Computed values

ordered Cd₀.₅Zn₀.₅Se₀.₅Te₀.₅ (Pmm2, no. 25), (001) plane strained biaxially by +1% / HSE06 hybrid DFT / calculated lowest direct band-gap energy E_dir: 1.468 eV
gold indium sulfide AuInS₂ (R3̄m, no. 166), ε_[0001] = -1%, uniaxial / ωB97X / calculated E_gap: 6.31 eV
Zr₆CuIn intermetallic (Pm3̄, no. 200) / DFT-LDA / volume: 19.7 Å³ per atom
barium strontium aluminum arsenide Ba₂SrAl₂As₄ (C2/m, no. 12) / DFT-LDA / calculated E_gap: 0.00 eV